Relaxed structures from a DFT study of MoO2Br2 adsorbed on Si-terminated tetragonal MoSi2(112) precovered with 5.6 I per nm²

They can include metastable forms and reference structures, such as a clean host or a free molecule. Learned potentials proposed many of the starting structures, and made any amorphous part.

A slab (Br2I7Mo25O2Si60), relaxed in rev-vdW-DF2 with the first 48 atoms held:
96
Lattice="12.8556 0 0 -3.222 9.6417 0 0 0 30" pbc="T T F"
Si 3.178 3.18 6
Si 9.606 3.18 6
Si -0.039 6.394 6
Si 6.389 6.394 6
Si 3.172 9.608 6
Si 9.6 9.608 6
Si 5.609 2.397 6.673
Si 12.036 2.397 6.673
Si 2.392 5.611 6.673
Si 8.82 5.611 6.673
Si -0.825 8.825 6.673
Si 5.603 8.825 6.673
Mo 1.581 1.583 7.321
Mo 8.009 1.583 7.321
Mo 4.793 4.797 7.321
Mo 11.22 4.797 7.321
Mo 1.576 8.011 7.321
Mo 8.004 8.011 7.321
Si 3.982 0.769 7.968
Si 10.41 0.769 7.968
Si 0.765 3.983 7.968
Si 7.193 3.983 7.968
Si 3.977 7.197 7.968
Si 10.404 7.197 7.968
Si 3.196 3.199 8.641
Si 9.624 3.199 8.641
Si -0.02 6.413 8.641
Si 6.407 6.413 8.641
Si 3.191 9.627 8.641
Si 9.619 9.627 8.641
Mo 5.597 2.385 9.289
Mo 12.024 2.385 9.289
Mo 2.38 5.599 9.289
Mo 8.808 5.599 9.289
Mo -0.836 8.813 9.289
Mo 5.591 8.813 9.289
Si 1.57 1.571 9.937
Si 7.997 1.571 9.937
Si 4.781 4.785 9.937
Si 11.209 4.785 9.937
Si 1.564 7.999 9.937
Si 7.992 7.999 9.937
Si 4 0.787 10.609
Si 10.428 0.787 10.609
Si 0.784 4.001 10.609
Si 7.212 4.001 10.609
Si 3.995 7.215 10.609
Si 10.423 7.215 10.609
Mo 9.609 3.183 11.191
Mo 3.166 3.204 11.252
Mo -0.036 6.393 11.279
Mo 6.392 6.412 11.281
Mo 3.197 9.607 11.266
Mo 9.628 9.596 11.258
Si 2.339 5.656 11.845
Si 5.572 2.423 11.882
Si 12.028 2.359 11.916
Si 8.815 5.601 11.938
Si -0.814 8.834 11.895
Si 5.617 8.814 11.875
Si 11.211 4.761 12.484
Si 1.594 1.598 12.677
Si 8.008 1.588 12.689
Si 4.901 4.776 12.662
Si 1.606 8.045 12.71
Si 8.069 8.034 12.724
Mo 4.039 0.825 13.136
Mo 10.434 0.809 13.149
Mo 7.252 3.988 13.155
Mo -2.359 7.152 13.249
Mo 4.015 7.259 13.239
Mo 0.712 3.987 13.252
Si 9.63 3.225 13.758
Si 6.407 6.555 13.838
Si 3.173 9.638 13.832
Si 0.074 6.426 13.868
Si -3.17 9.56 13.857
Si 2.922 4.983 14.057
Si 5.849 2.345 14.503
Si 2.923 2.687 14.469
Si -0.423 8.757 14.505
Si 5.556 9.133 14.503
O -0.404 3.154 14.919
Mo -1.506 4.859 15.011
Si 8.139 5.367 15.004
O 9.71 6.055 14.963
Si 11.459 1.77 15.173
I 3.264 6.59 15.978
Br 10.096 3.101 16.777
I 2.241 2.924 16.899
I 12.379 0.269 17.006
I 5.957 2.231 16.983
I -0.044 8.909 16.962
I 5.427 9.179 17.007
Br -0.34 5.538 17.087
I 7.583 5.79 17.377

A slab (Br2I7Mo25O2Si60), relaxed in rev-vdW-DF2 with the first 48 atoms held:
96
Lattice="12.8556 0 0 -3.222 9.6417 0 0 0 30" pbc="T T F"
Si 3.178 3.18 6
Si 9.606 3.18 6
Si -0.039 6.394 6
Si 6.389 6.394 6
Si 3.172 9.608 6
Si 9.6 9.608 6
Si 5.609 2.397 6.673
Si 12.036 2.397 6.673
Si 2.392 5.611 6.673
Si 8.82 5.611 6.673
Si -0.825 8.825 6.673
Si 5.603 8.825 6.673
Mo 1.581 1.583 7.321
Mo 8.009 1.583 7.321
Mo 4.793 4.797 7.321
Mo 11.22 4.797 7.321
Mo 1.576 8.011 7.321
Mo 8.004 8.011 7.321
Si 3.982 0.769 7.968
Si 10.41 0.769 7.968
Si 0.765 3.983 7.968
Si 7.193 3.983 7.968
Si 3.977 7.197 7.968
Si 10.404 7.197 7.968
Si 3.196 3.199 8.641
Si 9.624 3.199 8.641
Si -0.02 6.413 8.641
Si 6.407 6.413 8.641
Si 3.191 9.627 8.641
Si 9.619 9.627 8.641
Mo 5.597 2.385 9.289
Mo 12.024 2.385 9.289
Mo 2.38 5.599 9.289
Mo 8.808 5.599 9.289
Mo -0.836 8.813 9.289
Mo 5.591 8.813 9.289
Si 1.57 1.571 9.937
Si 7.997 1.571 9.937
Si 4.781 4.785 9.937
Si 11.209 4.785 9.937
Si 1.564 7.999 9.937
Si 7.992 7.999 9.937
Si 4 0.787 10.609
Si 10.428 0.787 10.609
Si 0.784 4.001 10.609
Si 7.212 4.001 10.609
Si 3.995 7.215 10.609
Si 10.423 7.215 10.609
Mo 3.168 3.207 11.25
Mo 9.612 3.185 11.197
Mo -0.034 6.392 11.286
Mo 6.387 6.401 11.258
Mo 3.195 9.609 11.263
Mo 9.621 9.597 11.254
Si 11.995 2.397 11.821
Si 5.587 2.426 11.885
Si 2.351 5.654 11.854
Si -0.857 8.833 11.931
Si 5.615 8.794 11.866
Si 8.82 5.598 11.953
Si 11.2 4.758 12.504
Si 1.652 1.58 12.627
Si 8.023 1.581 12.691
Si 4.913 4.783 12.663
Si 1.613 8.048 12.698
Si 8.054 8.028 12.719
Mo 4.041 0.832 13.137
Mo 10.426 0.8 13.112
Mo 0.74 4.032 13.212
Mo 7.267 3.998 13.167
Mo 4.022 7.249 13.246
Mo -2.355 7.146 13.279
Si 6.401 0 13.832
Si 9.684 3.127 13.827
Si 6.461 6.492 13.849
Si 0.086 6.439 13.872
Si -0.399 1.838 14.107
Si 2.942 4.98 14.084
Si 9.463 9.2 14.429
Si 5.844 2.369 14.507
Si 2.976 2.695 14.479
Si -0.318 8.72 14.532
Si 5.57 9.095 14.471
O -0.313 3.255 15.002
Mo -1.511 4.876 15.038
O 9.689 6.005 14.996
Si 8.264 5.047 15.173
I 3.264 6.591 15.991
Br 9.715 3.505 16.73
I 2.11 2.759 16.862
I 9.205 9.193 16.926
I 5.879 2.325 16.999
I 0.239 8.885 16.951
I 5.379 9.363 16.952
Br -0.354 5.52 17.133
I 7.087 5.975 17.174

A slab (Br2I7Mo25O2Si60), relaxed in rev-vdW-DF2 with the first 48 atoms held:
96
Lattice="12.8556 0 0 -3.222 9.6417 0 0 0 30" pbc="T T F"
Si 3.178 3.18 6
Si 9.606 3.18 6
Si -0.039 6.394 6
Si 6.389 6.394 6
Si 3.172 9.608 6
Si 9.6 9.608 6
Si 5.609 2.397 6.673
Si 12.036 2.397 6.673
Si 2.392 5.611 6.673
Si 8.82 5.611 6.673
Si -0.825 8.825 6.673
Si 5.603 8.825 6.673
Mo 1.581 1.583 7.321
Mo 8.009 1.583 7.321
Mo 4.793 4.797 7.321
Mo 11.22 4.797 7.321
Mo 1.576 8.011 7.321
Mo 8.004 8.011 7.321
Si 3.982 0.769 7.968
Si 10.41 0.769 7.968
Si 0.765 3.983 7.968
Si 7.193 3.983 7.968
Si 3.977 7.197 7.968
Si 10.404 7.197 7.968
Si 3.196 3.199 8.641
Si 9.624 3.199 8.641
Si -0.02 6.413 8.641
Si 6.407 6.413 8.641
Si 3.191 9.627 8.641
Si 9.619 9.627 8.641
Mo 5.597 2.385 9.289
Mo 12.024 2.385 9.289
Mo 2.38 5.599 9.289
Mo 8.808 5.599 9.289
Mo -0.836 8.813 9.289
Mo 5.591 8.813 9.289
Si 1.57 1.571 9.937
Si 7.997 1.571 9.937
Si 4.781 4.785 9.937
Si 11.209 4.785 9.937
Si 1.564 7.999 9.937
Si 7.992 7.999 9.937
Si 4 0.787 10.609
Si 10.428 0.787 10.609
Si 0.784 4.001 10.609
Si 7.212 4.001 10.609
Si 3.995 7.215 10.609
Si 10.423 7.215 10.609
Mo 3.196 3.201 11.239
Mo 9.616 3.192 11.233
Mo 6.406 6.406 11.24
Mo -0.039 6.413 11.264
Mo 3.201 9.625 11.262
Mo 9.621 9.605 11.253
Si 5.616 2.392 11.866
Si 12.005 2.407 11.892
Si 2.416 5.616 11.86
Si 8.762 5.658 11.858
Si -0.83 8.826 11.867
Si 5.617 8.829 11.879
Si 8.043 1.602 12.646
Si -1.527 4.75 12.633
Si 1.596 1.576 12.738
Si 4.788 4.782 12.748
Si 1.599 8.007 12.781
Si 7.988 7.989 12.773
Mo 4.013 0.8 13.108
Mo 0.829 4.011 13.129
Mo 4.016 7.218 13.125
Mo 10.456 0.79 13.163
Mo 7.205 3.982 13.151
Mo -2.393 7.255 13.245
Si 3.178 3.158 13.834
Si 9.637 9.582 13.81
Si 6.388 6.29 13.871
Si 0.019 6.35 13.851
Si 3.204 9.609 13.86
Si 9.4 4.938 14.042
Si -0.474 2.24 14.475
Si 5.569 2.462 14.475
Si 9.314 2.635 14.494
Si 2.503 5.636 14.469
Si 5.843 8.65 14.471
Si -0.518 8.764 14.455
I 9.749 6.545 15.995
I -0.126 2.213 16.944
I 8.843 2.627 16.947
I 5.07 2.7 16.917
I 6.059 8.305 16.948
I -0.394 8.889 16.943
I 2.422 5.767 16.958
Br 2.839 9.027 19.354
O 6.96 2.539 20.057
Br 9.653 0.575 20.567
Mo 7.286 0.988 20.653
O 6.757 0.941 22.256

A slab (Br2I7Mo25O2Si60), relaxed in rev-vdW-DF2 with the first 48 atoms held:
96
Lattice="12.8556 0 0 -3.222 9.6417 0 0 0 30" pbc="T T F"
Si 3.178 3.18 6
Si 9.606 3.18 6
Si -0.039 6.394 6
Si 6.389 6.394 6
Si 3.172 9.608 6
Si 9.6 9.608 6
Si 5.609 2.397 6.672
Si 12.036 2.397 6.672
Si 2.392 5.611 6.672
Si 8.82 5.611 6.672
Si -0.825 8.824 6.672
Si 5.603 8.824 6.672
Mo 1.581 1.583 7.32
Mo 8.009 1.583 7.32
Mo 4.793 4.797 7.32
Mo 11.22 4.797 7.32
Mo 1.576 8.01 7.32
Mo 8.004 8.01 7.32
Si 3.982 0.769 7.968
Si 10.41 0.769 7.968
Si 0.765 3.983 7.968
Si 7.193 3.983 7.968
Si 3.977 7.197 7.968
Si 10.404 7.197 7.968
Si 3.196 3.199 8.641
Si 9.624 3.199 8.641
Si -0.02 6.413 8.641
Si 6.407 6.413 8.641
Si 3.191 9.627 8.641
Si 9.619 9.627 8.641
Mo 5.597 2.385 9.289
Mo 12.024 2.385 9.289
Mo 2.38 5.599 9.289
Mo 8.808 5.599 9.289
Mo -0.836 8.813 9.289
Mo 5.591 8.813 9.289
Si 1.57 1.571 9.937
Si 7.997 1.571 9.937
Si 4.781 4.785 9.937
Si 11.209 4.785 9.937
Si 1.564 7.999 9.937
Si 7.992 7.999 9.937
Si 4 0.787 10.609
Si 10.428 0.787 10.609
Si 0.784 4.001 10.609
Si 7.212 4.001 10.609
Si 3.995 7.215 10.609
Si 10.423 7.215 10.609
Mo 3.186 9.619 11.242
Mo 3.198 3.199 11.262
Mo 9.628 3.204 11.254
Mo -0.014 6.403 11.294
Mo 6.401 6.403 11.255
Mo 9.617 9.631 11.25
Si 5.615 2.394 11.874
Si 12.04 2.413 11.87
Si 8.826 5.608 11.864
Si -0.817 8.844 11.866
Si 5.602 8.837 11.855
Si 2.382 5.6 11.984
Si 4.857 4.769 12.588
Si 1.569 1.592 12.698
Si 1.626 8.041 12.72
Si 7.977 8.004 12.732
Si 8.005 1.561 12.751
Si 11.209 4.799 12.767
Mo 4.015 0.821 13.139
Mo 10.433 0.792 13.119
Mo 7.239 3.998 13.137
Mo 4.059 7.227 13.144
Mo 10.383 7.242 13.114
Mo 0.77 3.942 13.181
Si 9.609 3.148 13.841
Si -0.186 6.718 13.807
Si 9.562 9.587 13.83
Si 3.175 3.145 13.86
Si 6.422 6.34 13.851
Si 3.214 9.531 13.85
Si 5.922 2.208 14.486
Si -0.773 2.326 14.48
Si 8.916 5.62 14.475
Si 5.837 8.742 14.455
Si -0.956 9.106 14.492
Si 3.561 5.385 14.713
I 0.689 5.354 15.746
I 6.282 1.759 16.934
I 6.087 8.692 16.929
I 12.006 2.184 16.988
I 9.008 5.531 16.968
I -0.902 9.022 16.989
I 4.326 5.065 17.067
Br 2.199 7.88 19.062
O 7.837 0.351 20.049
Br 5.766 6.838 20.483
Mo 4.01 8.483 20.517
O 3.425 8.64 22.093

A slab (I7Mo24Si60), relaxed in rev-vdW-DF2 with the first 48 atoms held:
91
Lattice="12.8556 0 0 -3.222 9.6417 0 0 0 30" pbc="T T F"
Si 3.178 3.18 6
Si 9.606 3.18 6
Si -0.039 6.394 6
Si 6.389 6.394 6
Si 3.172 9.608 6
Si 9.6 9.608 6
Si 5.609 2.397 6.673
Si 12.036 2.397 6.673
Si 2.392 5.611 6.673
Si 8.82 5.611 6.673
Si -0.825 8.825 6.673
Si 5.603 8.825 6.673
Mo 1.581 1.583 7.321
Mo 8.009 1.583 7.321
Mo 4.793 4.797 7.321
Mo 11.22 4.797 7.321
Mo 1.576 8.011 7.321
Mo 8.004 8.011 7.321
Si 3.982 0.769 7.968
Si 10.41 0.769 7.968
Si 0.765 3.983 7.968
Si 7.193 3.983 7.968
Si 3.977 7.197 7.968
Si 10.404 7.197 7.968
Si 3.196 3.199 8.641
Si 9.624 3.199 8.641
Si -0.02 6.413 8.641
Si 6.407 6.413 8.641
Si 3.191 9.627 8.641
Si 9.619 9.627 8.641
Mo 5.597 2.385 9.289
Mo 12.024 2.385 9.289
Mo 2.38 5.599 9.289
Mo 8.808 5.599 9.289
Mo -0.836 8.813 9.289
Mo 5.591 8.813 9.289
Si 1.57 1.571 9.937
Si 7.997 1.571 9.937
Si 4.781 4.785 9.937
Si 11.209 4.785 9.937
Si 1.564 7.999 9.937
Si 7.992 7.999 9.937
Si 4 0.787 10.609
Si 10.428 0.787 10.609
Si 0.784 4.001 10.609
Si 7.212 4.001 10.609
Si 3.995 7.215 10.609
Si 10.423 7.215 10.609
Mo 3.188 3.192 11.234
Mo 9.624 3.201 11.239
Mo -0.022 6.406 11.242
Mo 6.388 6.413 11.263
Mo 3.192 9.605 11.251
Mo 9.629 9.625 11.261
Si 5.577 2.406 11.891
Si 12.045 2.393 11.866
Si 8.843 5.616 11.86
Si 2.335 5.658 11.857
Si -0.811 8.829 11.881
Si 5.598 8.826 11.868
Si 1.617 1.603 12.648
Si 4.899 4.75 12.635
Si 8.023 1.576 12.739
Si 11.218 4.783 12.748
Si 1.561 7.991 12.769
Si 8.025 8.007 12.781
Mo 10.441 0.8 13.107
Mo 7.256 4.01 13.128
Mo 10.441 7.218 13.124
Mo 4.029 0.789 13.165
Mo 0.779 3.982 13.152
Mo 4.035 7.257 13.244
Si 9.61 3.156 13.833
Si 3.211 9.581 13.807
Si -0.04 6.294 13.873
Si 6.448 6.346 13.85
Si 9.634 9.607 13.857
Si 2.967 4.951 14.045
Si 5.962 2.236 14.473
Si 12.015 2.443 14.476
Si 2.899 2.647 14.489
Si 8.944 5.619 14.469
Si -0.596 8.656 14.477
Si 5.926 8.752 14.457
I 3.301 6.569 15.992
I 6.349 2.187 16.934
I 2.465 2.642 16.949
I 11.529 2.63 16.927
I 6.075 8.845 16.944
I 8.874 5.734 16.953
I -0.46 8.329 16.964
